Simulation summary

Sc2CoAg (P4/mmm); LDA; calculated band-gap energy 0.00 eV
Zr4C2TeSe (P-6m2); HSE06; calculated band-gap energy 0.00 eV